Task: estimate the LAK result for α-NaOH (space group Cmcm) (-1.5% [100] uniaxial strain).
Answer: uniaxial stress, positive in tension -1.266 GPa

Q: What does r²SCAN give for tetragonal Ca₂Cr₂GeO₇ (space group P4̄2₁m)?
A: The net moment is 0.50 μB per atom.

Q: What does GGA-PBE give for monoclinic ordered Ge₀.₂₅Si₀.₇₅O₂ (space group C2)?
A: The energy of formation is -2.36 eV per atom.

Q: What does PET-OMAD-S (machine-learned potential) give for MgGa2P2 (space group P63/mmc) (remark: without LO-TO splitting)?
A: The top optical phonon is 307 cm⁻¹.

Measurements on unstrained Mg (hcp, P63/mmc) find a highest zone-centre phonon of 7.23 THz (290 K, Γ3+ mode, from force-constant fit to measured phonon data).
Q: What does MACE-MPA-0 (machine-learned potential) give for hcp Mg (space group P6₃/mmc) (+2.25% [112̄0] uniaxial strain) (remark: without LO-TO splitting)?
A: The top optical phonon is 223 cm⁻¹.

Task: estimate the GGA-PBEsol result for trigonal ordered CdS₀.₅Te₀.₅ (space group P3m1) (+2% (0001) biaxial strain).
Answer: energy relative to the unstrained cell 5.484 meV/atom and mean in-plane stress, positive in tension 1.488 GPa

Q: What does MACE-MPA-0 (machine-learned potential) give for LiBi (space group P4/mmm) (+0.8% uniaxial strain along [100]) (remark: without LO-TO splitting)?
A: The top optical phonon is 237 cm⁻¹.

Q: What does r²SCAN give for orthorhombic Hf₂ZrGeO₈ (space group Cmmm)?
A: The hole mass (harmonic mean over directions) is 2.022 m_e.

Task: estimate the GGA-PBEsol result for tetragonal Ca₃Hf₃Pb₂C₂ (space group P4̄m2).
Answer: density of states within about 0.2 eV of the Fermi level 0.528 states/eV per atom

Q: What does SCAN give for trigonal Si₆C₅Ge (space group P3m1)?
A: The density of states within about 0.4 eV of the Fermi level is 0.132 states/eV per atom.

Task: estimate the PET-OMat-S (machine-learned potential) result for TaNbTi2Al12 (space group Pmmm).
Answer: bulk modulus 113 GPa

Q: What does LDA (VWN) give for hexagonal LaPrCl₆ (space group P6̄) (+2.4% (0001) biaxial strain)?
A: The largest spin moment on one atom is 2.015 μB.